Simulation summary

We ran PBEsol (partly with r²SCAN force constants) + T-matrix and Boltzmann transport on a substitutional In impurity at the C site in 4H-SiC (hexagonal C position in the 4H lattice, charge q = +2, 3 unpaired e⁻, free-carrier scattering omitted, defects at 1E20/cm3, directional avg.) (remark: the same calculation in r2SCAN missed its lab check on dopants that give free carriers; the defect's scattering is probably a little low; leaves out scattering by the defect's spin or reorientation; from a small supercell, whose images affect the defect strongly) and found that its reduction of the lattice thermal conductivity at 300 K is 68 % and its added thermal resistivity at 300 K is 5.0 m K/kW.